Calculated properties

Within r²SCAN+rVV10, rhombohedral Eu2PBr (R-3m) is found to have a heat of formation of -1.8 eV/atom. orthorhombic Al8La2Ba2H (Pmm2) (no spin) was studied in DFT-r2SCAN, where its heat of formation equals -0.4 eV/atom. orthorhombic Cu3BrCl2 (Imm2) was studied in DFT-r2SCAN, where its heat of formation equals -0.5 eV/atom. Within DFT-PBEsol, monoclinic FeSbS (P21/c) is found to have a heat of formation of -0.5 eV/atom. Within r²SCAN+rVV10, monoclinic OsSrO5 (P21/c) is found to have a heat of formation of -1.7 eV/atom. Within r²SCAN+rVV10, Cs2ICl (I4/mmm) is found to have a heat of formation of -2.0 eV/atom. Within DFT-r2SCAN, tetragonal PbLiF3 (P4mm) is found to have a heat of formation of -2.8 eV/atom. Within DFT-PBEsol, orthorhombic ThCaGe3 (Immm) is found to have a heat of formation of -0.7 eV/atom. Within DFT-r2SCAN, orthorhombic PdRhLa2 (Amm2) is found to have a heat of formation of -0.8 eV/atom. Within DFT-PBE, tetragonal Pb4RhCs (I4/mcm) is found to have a heat of formation of -0.2 eV/atom. trigonal MgTlIO6 (P312) was studied in DFT-r2SCAN, where its heat of formation equals -1.1 eV/atom. Within r²SCAN+rVV10, Na2SnSe2 (Pnma) is found to have a heat of formation of -0.9 eV/atom. MgAl2S4 (R-3m) was studied in DFT-r2SCAN, where its heat of formation equals -1.4 eV/atom. hexagonal Hf2N2S (P63/mmc) was studied in DFT-r2SCAN, where its heat of formation equals -2.0 eV/atom. hexagonal Ga5IrTi3H (P-6) (no spin) was studied in DFT-r2SCAN, where its heat of formation equals -0.4 eV/atom. hexagonal Rh3YB2 (P6/mmm) was studied in r²SCAN+rVV10, where its heat of formation equals -0.8 eV/atom.